First-principles data

| Crystal | Symmetry | Theory | Result |
|---|---|---|---|
| B2Co5Sc2Si | P4/mbm, tetragonal | r2SCAN | mean Sc Bader volume 9.2 Å^3; mean Co Bader volume 11.9 Å^3; mean Si Bader volume 13.0 Å^3; mean B Bader volume 8.2 Å^3 |
| HfMn3Rh4 | Im-3m | r2SCAN | bulk elastic modulus 185 GPa |